| Formula | Space group | Case | Theory | Remark | Result |
|---|---|---|---|---|---|
| Bi4Si3O12 | I-43d | Be substituting for Si, 1 in 6 | DFT (r2SCAN) | - | lattice constant a 10.23 Å; mean distance from the doped site to its 4 nearest neighbours 1.648 Å; change in volume per atom -2.266 % |
| Mg2Cd2Se3Te | R3m | neutral interstitial copper, 32-atom cell, from the pure elements | DFT (LDA) | doubtful: it includes the strain energy of another functional's geometry | formation energy 2.06 eV |
| Pt2Si | P-62m | Ni substituting for Pt (11-fold site), 16.7% Ni | WC | - | density of states within about 0.4 eV of the Fermi level 0.299 states/eV per atom |
| VNi2Al | P4/mmm | - | DFT (r2SCAN) | - | lattice constant a 2.649 Å; lattice constant c 6.671 Å |
| CaPtAl | Pbcm | - | DFT-PBEsol | - | bulk modulus 78 GPa |
| ScGaAl6N8 | Pm | neutral aluminum monovacancy (site 5 of 6), 32-atom cell | mTASK | - | calculated widest gap near the Fermi level 2.546 eV; calculated gap between filled and empty levels 1.135 eV |
| infinite-layer CaCuO2 | - | - | DFT-PBEsol | - | elastic constant C33 190.0 GPa; elastic constant C44 38.90 GPa; Poisson's ratio (Hill average) 0.276; longitudinal speed of sound in a polycrystal 6.844 km/s; transverse speed of sound in a polycrystal 3.810 km/s; elastic Debye temperature 559.1 K |
| In7GaP7Sb | Cm | neutral gallium-on-indium antisite (site 4 of 7), 32-atom cell | PBE0-1/3 | - | calculated widest gap near the Fermi level 1.851 eV; calculated gap between filled and empty levels 1.851 eV |
| CrCoP | Pnma | - | hybrid DFT (HSE06) | - | density of states within about 0.4 eV of the Fermi level 0.219 states/eV per atom; spin polarisation near the Fermi level -19.11 %; largest spin moment on one atom 2.946 μB |
| Sc2Ag3Ga2 | C2/m | silicon atom occupying a gallium lattice site, 1 in 8 | r2SCAN+SOC | doubtful: it includes the strain energy of another functional's geometry | substitution energy 0.03 eV |
| BaPt2In (10-10) | P6_3/mmc | 8.0 Å film | DFT-PBEsol | doubtful | density of states within about 0.2 eV of the Fermi level 0.627 states/eV per atom |
| NbV2Ru6Zn3 | Immm | - | HSE03 | - | density of states within about 0.4 eV of the Fermi level 0.685 states/eV per atom; energy of mixing from NbRu2Zn and VRu2Zn in the Fm-3m structure 4.744 meV/atom |